- the reaction Ir(C2H4)(Cp)* → Ir(Cp)* + C2H4* on Ir(111): optB88-vdW//rev-vdW-DF2 (remark: the same calculation in rev-vdW-DF2 missed its lab check; the barrier may be far too high, as the path may not begin at the reactant's lowest pose) forward barrier Ea,fwd, referenced to the adsorbed reactant 0.99 eV
- bare Co(0001), reaction MoCl5 → MoCl4* + Cl* at a full inhibitor layer of acetylacetone (enol) (bound by Hacac → C5H7O2* + ½ H2; 2.7 per nm²), less one molecule per cell,, 1.47 nm² cell, gas at 10 Pa: transition-state theory on rev-vdW-DF2//r2SCAN+rVV10 (remark: not checked against measurements; with estimated vibrations) Arrhenius activation energy referenced to the adsorbed state at 400 °C 1.00 eV, log10 of the rate constant from the adsorbed state in s⁻¹ at 400 °C 5.7, log10 of the reverse rate constant in s⁻¹ at 400 °C 10.4, log10(forward TOF / s⁻¹) at 400 °C, without the back reaction 4.1
- an isolated pair of neutral Ar and Bi atoms, lowest electronic state found, spin-unrestricted: scalar-relativistic MP2 (remark: unlike r2SCAN's) difference between the numbers of majority- and minority-spin electrons at 0.5 Å 1
- electron-induced heterolysis Ga(NH2)3 → Ga(NH2)2⁺ + NH2⁻ in the gas phase: ωB97M-V//ωB97X-D3(BJ) (remark: not checked against measurements) thermodynamic threshold (T = 0 K) 9.73 eV
- aqueous-phase [V(OH)(H2O)5]+, S = 3/2 state in an octahedral environment: B3LYP-D4/C-PCM with no outer waters highest harmonic vibrational frequency 3831 cm⁻¹
- reaction Ir(Me-amd)* → Ir* + Me-amd* on Si-terminated IrSi(011) (axes b < a < c), Me-amd: N,N'-dimethylacetamidinate: rev-vdW-DF2 (remark: this method puts whole depositions too far uphill) ΔE_rxn (species adsorbed separately) 0.34 eV
- freestanding rutile-type TiO2 (P42/mnm) nanosheet with (100) faces and a thickness of 6 cation layers, 2×2 slab, coverage of 8 H2O per 54 Å² on each face: PBEsol on r2SCAN+rVV10 geometries (remark: not checked against measurements; some molecules are loosely bound and turn easily; sensitive to the arrangement of H) magnitude of the vacuum-level step across the film 0.02 eV
- V_OH defect (one H inside an O vacancy) in a-In-Ga-Zn-O with In:Ga:Zn = 1:1:4, q = +1, H–Zn = 1.70 and 1.79 Å, nearest O at 2.73 Å from H: r2SCAN meta-GGA (remark: a learned potential made the glass; this method's wavenumbers just missed their lab check) wavenumber of the stiffest harmonic H mode 1295 cm⁻¹, Bader charge of H -0.45 e